Task: estimate the r2SCAN+rVV10 result for the band of the symmetric C-H stretch of CH3 bonded to C (one mode per cell) at the reacting site after the step O-SiMe3* + ZnEt2 → O-ZnEt* + SiMe3Et (earlier: SiMe3(NMe2) binds at O-H and loses NMe2 as HNMe2) on Q³ α-cristobalite SiO2(101) surface (4.9 SiOH nm⁻²) (1.6 nm² cell) (remark: the product may have lower forms).
Answer: mean bond distance of the stretching bonds 1.095 angstrom and Cartesian harmonic force constant k coupling the two atoms along their bond 29.2 eV/Å²